Calculated properties

| crystal | space group | case | functional | remark | result |
|---|---|---|---|---|---|
| AlCoNbPt | #47 | - | r2SCAN | doubtful: the average over energy may be far from the value at the Fermi level itself, and can even change the other way | density of electronic states g(E) within roughly 0.4 eV on either side of the Fermi level 0.934 states/eV per atom |
| ordered Hf0.5Zr0.5N | #187 | - | TPSS | - | density of electronic states g(E) within roughly 0.4 eV on either side of the Fermi level 0.245 states/eV per atom |
| B4CoFePt2 | #6 | - | PW91 | - | density of electronic states g(E) within roughly 0.4 eV on either side of the Fermi level 0.304 states/eV per atom |
| NiPtSi2 | #26 | - | rSCAN | - | density of electronic states g(E) within roughly 0.4 eV on either side of the Fermi level 0.242 states/eV per atom |
| Ag2CoMnO4 | #164 | m/n superlattice, m = 1, n = 1 | PBEsol | - | density of electronic states g(E) within roughly 0.4 eV on either side of the Fermi level 0.346 states/eV per atom; spin polarization around the Fermi energy -51.25 %; largest atomic spin magnetic moment 1.961 μ_B |
| B2FeNi | #11 | m/n superlattice, m = 2, n = 2 | WC | doubtful: the average over energy may be far from the value at the Fermi level itself, and can even change the other way | density of electronic states g(E) within roughly 0.4 eV on either side of the Fermi level 0.472 states/eV per atom |
| ordered MnAlSi0.5Ge0.5 | #99 | m/n superlattice, m = 1, n = 1 | rSCAN | - | density of electronic states g(E) within roughly 0.4 eV on either side of the Fermi level 0.365 states/eV per atom; spin polarization around the Fermi energy 3.71 %; largest atomic spin magnetic moment 2.092 μ_B |
| Al2AsP | Pmmn | 4 + 4 superlattice | PBEsol | - | density of electronic states g(E) within roughly 0.4 eV on either side of the Fermi level 0.309 states/eV per atom |
| ordered Pb2CSi0.5Ge0.5 | #6 | m/n superlattice, m = 2, n = 2 | optB88-vdW | - | density of electronic states g(E) within roughly 0.4 eV on either side of the Fermi level 0.244 states/eV per atom |
| CHfMoN | #164 | m/n superlattice, m = 4, n = 4 | LDA | - | density of electronic states g(E) within roughly 0.4 eV on either side of the Fermi level 0.553 states/eV per atom |
| AgAuCuIn | Pmm2 | 1 + 1 superlattice | WC | - | density of electronic states g(E) within roughly 0.4 eV on either side of the Fermi level 0.288 states/eV per atom |
| WHfO4 | Cmmm | - | PBE | - | density of electronic states g(E) within roughly 0.4 eV on either side of the Fermi level 0.638 states/eV per atom |
| AgCd | #187 | m/n superlattice, m = 1, n = 1 | r2SCAN+D3(BJ) | - | density of electronic states g(E) within roughly 0.4 eV on either side of the Fermi level 0.302 states/eV per atom |
| ordered PtSe0.5S0.5Te | #156 | m/n superlattice, m = 1, n = 1 | PBE | - | density of electronic states g(E) within roughly 0.4 eV on either side of the Fermi level 0.288 states/eV per atom |
| SrPt2 | Fd-3m | - | r2SCAN | doubtful | density of electronic states g(E) within roughly 0.4 eV on either side of the Fermi level 0.520 states/eV per atom |
| TiPtGe2 | Pmn21 | - | WC | - | density of electronic states g(E) within roughly 0.4 eV on either side of the Fermi level 0.457 states/eV per atom |
| CFLaY | #160 | m/n superlattice, m = 1, n = 1 | r2SCAN | - | density of electronic states g(E) within roughly 0.4 eV on either side of the Fermi level 0.318 states/eV per atom |
| PtNiGe2 | Pmn21 | - | PBE | - | density of electronic states g(E) within roughly 0.4 eV on either side of the Fermi level 0.313 states/eV per atom |
| HfSeTe | #12 | - | r2SCAN+D3(BJ)-ATM | - | density of electronic states g(E) within roughly 0.4 eV on either side of the Fermi level 0.123 states/eV per atom |
| NiIr | P4/mmm | 1 + 1 superlattice | PBE | - | density of electronic states g(E) within roughly 0.4 eV on either side of the Fermi level 1.421 states/eV per atom; Drude ħω_p (rms average over x, y and z) 7.147 eV; ab-plane unscreened plasma frequency 7.387 eV; unscreened plasma frequency along c 6.641 eV; ρ_0λ averaged over transport directions 4.790 10⁻¹⁶ Ω m²; resistivity–mean free path product in the basal plane 4.622 10⁻¹⁶ Ω m² |
| MoNbSe4 | #187 | - | TPSS | doubtful | density of electronic states g(E) within roughly 0.4 eV on either side of the Fermi level 0.386 states/eV per atom |
| HfTiCN | C2/m | 1 + 1 superlattice | r2SCAN+rVV10 | - | density of electronic states g(E) within roughly 0.4 eV on either side of the Fermi level 0.291 states/eV per atom |
| AgAuCo2Fe4 | #47 | m/n superlattice, m = 1, n = 1 | LDA | - | density of electronic states g(E) within roughly 0.4 eV on either side of the Fermi level 0.933 states/eV per atom; spin polarization around the Fermi energy -49.31 %; largest atomic spin magnetic moment 2.570 μ_B |
| CoNiSi2Ge2 | P4/mmm | 2 + 2 superlattice | PBE | - | density of electronic states g(E) within roughly 0.4 eV on either side of the Fermi level 0.311 states/eV per atom |
| FeCoPt2Pd2Ni2 | Pmmm | 1 + 1 superlattice | PBEsol | - | density of electronic states g(E) within roughly 0.4 eV on either side of the Fermi level 1.220 states/eV per atom; spin polarization around the Fermi energy -59.01 %; largest atomic spin magnetic moment 3.159 μ_B |
| CCr4N3 | #65 | - | LDA | not the ground state | density of electronic states g(E) within roughly 0.4 eV on either side of the Fermi level 0.949 states/eV per atom; spin polarization around the Fermi energy 35.69 %; largest atomic spin magnetic moment 1.555 μ_B |
| L10 NiPd | P4/mmm | 1 + 1 superlattice | PBE+SOC | - | density of electronic states g(E) within roughly 0.4 eV on either side of the Fermi level 1.531 states/eV per atom; largest atomic spin magnetic moment 0.804 μ_B |
| GePdPtSi | #6 | m/n superlattice, m = 1, n = 1 | SCAN | - | density of electronic states g(E) within roughly 0.4 eV on either side of the Fermi level 0.258 states/eV per atom |
| Al2BaPbSi | #156 | - | PBE+D3(BJ) | - | density of electronic states g(E) within roughly 0.4 eV on either side of the Fermi level 0.325 states/eV per atom |
| NbPS2SbTa | #6 | m/n superlattice, m = 2, n = 2 | revPBE | doubtful: the average over energy may be far from the value at the Fermi level itself, and can even change the other way | density of electronic states g(E) within roughly 0.4 eV on either side of the Fermi level 0.379 states/eV per atom |
| ordered Si0.375Ge0.375Sn0.25 | #7 | m/n superlattice, m = 2, n = 2 | r2SCAN | - | density of electronic states g(E) within roughly 0.4 eV on either side of the Fermi level 0.084 states/eV per atom |
| MoSSeTe2V | #156 | m/n superlattice, m = 1, n = 1 | PBE | - | density of electronic states g(E) within roughly 0.4 eV on either side of the Fermi level 0.303 states/eV per atom; spin polarization around the Fermi energy -27.87 %; largest atomic spin magnetic moment 1.042 μ_B |